## gas-phase reaction Al(iPr)Cl2 → AlHCl2 + propene
transition-state theory on ωB97M-V//PBE0-D3(BJ) results
remark: not checked against measurements
log10 of the high-pressure-limit unimolecular rate constant k∞ in s⁻¹ at 200 °C: -4.1
log10 of the high-pressure-limit unimolecular rate constant k∞ in s⁻¹ at 300 °C: -1.2
log10 of the high-pressure-limit unimolecular rate constant k∞ in s⁻¹ at 400 °C: 0.9

## H-Si(110) surface with each top Si atom singly terminated, etch step (*Si)SiF3 + HF(g) + NH3(g) → *SiH + NH3(g) + SiF4(g) (HF breaking the last Si-Si back bond, with NH3 as the proton's relay; once the site has reacted with 2 HF), 1.25 nm² surface cell
HSE06-D3(BJ)//r²SCAN+rVV10 with a ωB97M-V cluster correction results
remark: r2SCAN+rVV10 missed its lab check on barriers; may include the relief of strain in an etched pit
Ea,rev (from adsorbed products): 2.69 eV

## Σ11 (113)[1-10] symmetric tilt grain boundary in rock-salt ZrN
PBEsol results
remark: not checked against measurements
W_sep (work of separation): 2.56 J/m^2

## polar orthorhombic Hf0.25Zr0.75O2 (space group 29) with cation-site Sc at 6.25% and compensating O vacancies on 1.56% of the O sublattice, no applied stress, random alloy modelled by one Zr23Hf7Sc2O63 SQS, single-domain, axis convention: 1 the longest axis, 3 parallel to P on the fluorite-referenced branch
r2SCAN results
remark: not checked against measurements
e33: -1.22 C/m2
e31: -1.62 C/m2
e32: -1.62 C/m2
e15: -0.25 C/m2
e24: 0.68 C/m2

## lead zirconate titanate 50/50 (space group No. 160), Na_i
HSE06 results
Na–O nearest-neighbour bond length for charge +1: 2.14 Å
Na–O nearest-neighbour bond length for charge 0: 2.16 Å

## bare Cu(111), ordered monolayer of the alkyne C6H10 (R-C≡CH → RCC* + ½ H2, R = butyl), 4.55 molecules per nm², 1 per cell
r²SCAN+rVV10 on rev-vdW-DF2 geometries results
remark: not checked against measurements
average reaction energy per adsorbate (uncoated surface and gas as reference, negative = favourable): -1.16 eV
WF of the uncoated surface: 4.94 eV

## TaNi3 (space group Pmmn), axes a < c < b
r²SCAN + Boltzmann transport with electron-phonon scattering results
remark: this method missed its lab check
electron-phonon resistivity at 295 K along [100]: 18.1 micro-ohm cm
electron-phonon resistivity at 295 K along [010]: 16.6 micro-ohm cm
ρph along the c axis at 295 K: 41.9 micro-ohm cm
phonon-limited ρ (295 K, from direction-averaged σ): 21.5 micro-ohm cm
λ_mfp at 295 K, from ρλ/ρe-ph: 6.22 nm

## α-cristobalite SiO2(101) with 4.9 single silanols per nm², reaction O-H* + SiH2(NHtBu)2 → O-SiH2(NHtBu)* + tBuNH2 (first ligand exchange), 1.63 nm² cell
r²SCAN+rVV10 results
d_Si-O (new bond, final state): 1.62 Å

## adsorption structure of TiI4 on unterminated cubic TaN(100), distorted, undissociated, 0.65 molecules/nm²
rev-vdW-DF2 results
remark: distant slab atoms move, so it may depend on the cell's size; the thin slab distorts; the surface is metastable, as it has a lower form
minimum Ti-N distance between adsorbate Ti and surface N: 1.98 Å

## reaction O2* → 2 O* on Al-terminated RuAl(100) precovered with 16.7 O per nm², surface cell area 1.07 nm²
harmonic transition-state theory on optB88-vdW//rev-vdW-DF2 results
remark: the same calculation in rev-vdW-DF2 missed its lab check on clean surfaces' barriers; the surface itself rearranges; the layer rearranges into a lower form than its reference; the layer has a lower arrangement that the search missed; the barrier may be too high, as the path starts above the reactants' lowest state; counts from the reactant's rearranged layer; the top may be too high, as its layer is in a higher form than the reactant's; no saddle was found on the path
lg(k_rev/s⁻¹) at 300 °C, site-normalised, unit coverages: -59.6

## the gas-phase ligand exchange HfI4 + SiH3N(CH3)2 → Hf(N(CH3)2)I3 + SiH3I
ωB97X-D3(BJ) results
d(Hf–N) of the new bond in the first product: 1.97 Å
Hf-N Mayer BO (bond formed, product 1): 1.24
partial atomic charge (Hirshfeld) on Hf in product 1: 0.48 e
d(Si–I) of the new bond in the second product: 2.42 Å
Mayer bond order between the newly bonded Si and I atoms in the second product: 1.14
Hirshfeld charge at the Si center of the second product: 0.28 e

## monoclinic hafnium(IV) oxide (space group No. 14), As_Hf, charge -2, spin 1/2, about C1 symmetry, nucleus: O with 3 Hf at 2.04 to 2.14 Å, 2.86 Å from the atom with the most spin
HSE06 results
remark: this charge is never the stable one
p-projected spin magnetization within the atom's PAW sphere: 0.006 electrons